First-principles data

With r2SCAN+rVV10, we obtain for the ottemannite tin sesquisulfide(100) surface (outermost layer Sn (out of SnS), subsurface S (out of SnS), S, Sn (out of SnS), S (out of SnS) and SnS) a tensile surface stress averaged over directions of 0.5 N/m.
Calculations on the monoclinic Sr₂P₂S₆(011) surface (space group P2₁/c) (outermost layer SrS, subsurface 2 S) with r²SCAN yield a tensile surface stress averaged over directions of 0.2 N/m.
With r²SCAN, we obtain for the orthorhombic Ba₄Ru₃O₁₀(010) surface (space group Cmce) (outermost layer O, subsurface Ba and RuO) a tensile surface stress averaged over directions of 0.8 N/m.
With r2SCAN+U, we obtain for the tetragonal K₂MnV₂O₇(001) surface (space group P-42₁m) (outermost layer 2 K, subsurface 2 O) a tensile surface stress averaged over directions of -0.4 N/m.
With r²SCAN, we obtain for the (001) surface of zavaritskite (bismuth oxide fluoride) (outermost layer F, subsurface Bi) a tensile surface stress averaged over directions of 0.3 N/m.
With r²SCAN, we obtain for the cubic Sc₆Al₂O(111) surface (space group Fm-3m) (outermost layer a half layer of O, subsurface Sc₃Al) a tensile surface stress averaged over directions of 0.2 N/m.
Calculations on the orthorhombic BaIn₂(110) surface (space group Imma) (outermost layer In, subsurface Ba) with r²SCAN yield a tensile surface stress averaged over directions of 0.3 N/m.
With r²SCAN, we obtain for the cubic Ir₃Sn₇(100) surface (space group Im-3m) (outermost layer a half layer of Sn, subsurface IrSn₄) a tensile surface stress averaged over directions of 0.5 N/m.
With r2SCAN+rVV10, we obtain for the monoclinic Nb₃Se₅Cl₇(100) surface (space group P2₁/m) (outermost layer 2 Cl, subsurface Se, Nb and Se₂Cl) a tensile surface stress averaged over directions of 0.2 N/m.
With r²SCAN, we obtain for the (110) surface of Ba2InIrO6 (space group Fm-3m) (ending in 2 O over Ba2InIrO2) a tensile surface stress averaged over directions of -0.3 N/m.
Calculations on the Ti₂GaC MAX phase(10-11) surface (outermost layer a half layer of C, subsurface Ga) with r²SCAN yield a tensile surface stress averaged over directions of 0.9 N/m.
Calculations on the (001) surface of SmIrSb (space group Pnma) (ending in Sm over IrSb) with r²SCAN yield a tensile surface stress averaged over directions of 1.5 N/m.
With r²SCAN, we obtain for the tetragonal UGeS(101) surface (space group P4/nmm) (outermost layer S, subsurface Ge) a tensile surface stress averaged over directions of 0.6 N/m.
With r²SCAN, we obtain for the monoclinic Ti₅NbC₅(010) surface (space group C2/m) (outermost layer Ti₅NbC₅, subsurface Ti₅NbC₅) a tensile surface stress averaged over directions of 3.2 N/m.
Calculations on the (01-12) surface of YCo3 (space group R-3m) (ending in 3 Co over Y) with r²SCAN yield a tensile surface stress averaged over directions of 2.0 N/m.
Calculations on the (110) surface of In3SeS3 (space group I-43m) (ending in half a plane of In2Se2S2 over In3SeS3) with r²SCAN yield a tensile surface stress averaged over directions of 0.4 N/m.
Calculations on the fcc lanthanum(100) surface (outermost layer La, subsurface La) with r²SCAN yield a tensile surface stress averaged over directions of 0.5 N/m.
Calculations on the tetragonal Ti₃Si(001) surface (space group P4₂/n) (outermost layer Si (out of TiSi), subsurface Ti (out of TiSi) and Ti) with r²SCAN yield a tensile surface stress averaged over directions of 1.3 N/m.
Calculations on the orthorhombic YRhB₄(041) surface (space group Pbam) (outermost layer 2 B, subsurface B) with r²SCAN yield a tensile surface stress averaged over directions of 2.4 N/m.
With r²SCAN, we obtain for the (10-11) surface of Ti (space group P6/mmm) (ending in Ti over Ti and Ti) a tensile surface stress averaged over directions of 2.3 N/m.
Calculations on the hexagonal erbium(III) hydroxide(10-10) surface (space group P6₃/m) (outermost layer O, subsurface 2 H) with r²SCAN (remark: 4f levels left out) yield a tensile surface stress averaged over directions of 0.7 N/m.
Calculations on the monoclinic CaBi₂O₄(10-1) surface (space group C2/c) (outermost layer O, subsurface O and Ca₂Bi₂) with r²SCAN yield a tensile surface stress averaged over directions of 0.4 N/m.
With r²SCAN, we obtain for the monoclinic Mg₁₃Co(100) surface (space group C2/m) (outermost layer Mg, subsurface 2 Mg) a tensile surface stress averaged over directions of 0.7 N/m.
With r²SCAN, we obtain for the (110) surface of Cr3Rh (space group Pm-3n) (ending in half a plane of Rh over Cr) a tensile surface stress averaged over directions of 0.5 N/m.
Calculations on the tetragonal Mg₂ZnN₂(110) surface (space group I4/mmm) (outermost layer Mg₂ZnN₂, subsurface Mg₂ZnN₂) with r²SCAN yield a tensile surface stress averaged over directions of 2.6 N/m.
With r²SCAN, we obtain for the trigonal Y₃As₂P(10-12) surface (space group P-3m1) (outermost layer Y₃As₂P, subsurface Y₃As₂P) a tensile surface stress averaged over directions of 1.4 N/m.
With r2SCAN+rVV10, we obtain for the monoclinic Sr₂SnSbAs(10-1) surface (space group P2₁/m) (outermost layer Sn, subsurface Sb) a tensile surface stress averaged over directions of 0.1 N/m.
Calculations on the tetragonal BaCu₅AgP₂(001) surface (space group P4/mmm) (outermost layer a half layer of Ba, subsurface P) with r²SCAN yield a tensile surface stress averaged over directions of -0.8 N/m.
Calculations on the (100) surface of crednerite (CuMnO₂) (outermost layer O, subsurface CuMn) with r2SCAN+U yield a tensile surface stress averaged over directions of 0.4 N/m.
With r²SCAN, we obtain for the cubic Sc₃ZnN(110) surface (space group Pm-3m) (outermost layer a half layer of Sc, subsurface ScZnN) a tensile surface stress averaged over directions of 1.4 N/m.
Calculations on the rhombohedral Ti₅C₄O(10-110) surface (space group R-3m) (outermost layer Ti₅C₄O, subsurface Ti₅C₄O) with r²SCAN yield a tensile surface stress averaged over directions of 3.4 N/m.
Calculations on the tetragonal TaAgAu(100) surface (space group P4/nmm) (outermost layer a half layer of TaAgAu, subsurface TaAgAu) with r²SCAN yield a tensile surface stress averaged over directions of 1.4 N/m.